First-principles data

Compound  System  Functional  Remark  Result
a regular Si atom (as a self-trapping site) near the interface of amorphous HfO2 on amorphous SiO2  2.9 Å into the amorphous SiO2 from interface 1, at a site bonded to 4 O  r²SCAN  one site in one model; one charge is only metastable; a nearby site is lower; not converged with the cell's size; the same calculation in HSE06 missed its lab check  ε(0/-2) − E_VBM, a-HfO2 5.18 eV; ε(-1/-2) − E_VBM, a-HfO2 5.01 eV
oxygen vacancy with incorporated nitrogen near the interface between amorphous HfO2 and the amorphous Al2O3 beneath it  depth in a-Al2O3 = 0.1 Å, relative to interface 1  r²SCAN  one site in one model; a metastable level in HSE06; includes a wider rearrangement of the stack; the same calculation in HSE06 missed its lab check  ε(0/-1) − E_VBM, a-HfO2 1.43 eV